Q: What does vdW-DF2 give for HNEtMe adsorbed on bare Co(0001) (coverage 1.19 per nm², intact)?
A: The length of the shortest adsorbate-to-surface N-Co bond is 2.28 Å.